Simulation summary

hydroxylated (001) face of monoclinic-phase HfO$_{2}$ bearing 7.6 bridging OH groups per square nanometer, Cl atom (in AlCl2; bonded to Al) of reacted AlCl3 (split into AlCl2 (on Hf and O) and Cl (on Hf)), adsorption density 0.95 nm⁻² by r²SCAN on r²SCAN+rVV10 geometries (remark: other products may be lower) -> Bader charge of Cl (ground state) -0.81 e, Bader charge of Cl (with the core hole, counting its charge) 0.03 e, adsorbate's gain of Bader electrons with the core hole (which overstates the charge transfer) 0.15
zinc-blende ZnS(110) with mixed molecular and dissociated H$_{2}$S, one per top Zn, one third as SH and H, Cl atom (bonded to Mo; one of 2 alike) of intact adsorbed MoO2Cl2, adsorption density 0.82 nm⁻² by r²SCAN on r²SCAN+rVV10 geometries (remark: the surface is metastable, as it has a lower form) -> Bader charge of Cl (ground state) -0.56 e, Bader charge of Cl (with the core hole, counting its charge) 0.07 e, adsorbate's gain of Bader electrons with the core hole (which overstates the charge transfer) 0.18, range of the initial-state Cl 2p3/2 shifts over the like atoms (highest less lowest) 0.15 eV
additional Cl atom in a-Ta$_{50}$Si$_{20}$N$_{30}$, strongest binding site in one cell, Ta neighbor distances 2.46/2.50/2.51/2.57 Å by DFT-r2SCAN (remark: a learned potential made the glass) -> Bader charge of Cl -0.78 e, rough partial volume of Cl 6.7 Å³, largest displacement of a host atom (one of Ta) 1.44 Å
Nb4N3 in I4/mmm, Cl trapped at a vacancy of Nb, the lowest of the inequivalent Nb sites, Cl next to 5 Nb and 8 N by DFT-r2SCAN -> Bader charge of Cl -0.75 e, Bader volume of Cl 16.9 Å³